Calculated properties

## PbYb₂S₄ (102) (space group Pnma), outermost layer Pb₂S, subsurface S
r²SCAN+rVV10 results
workfunction: 4.69 eV

## Sr2Au4GaSi3 (space group P-4m2), (001) surface, ending in half a plane of Au over Sr
r2SCAN results
workfunction: 3.41 eV

## LaPt (110) (space group Cmcm), outermost layer La, subsurface Pt
r2SCAN results
workfunction: 2.18 eV

## BaLaPt₂Zn₂ (10-11) (space group P-3m1), outermost layer Ba, subsurface Zn
r2SCAN results
workfunction: 2.46 eV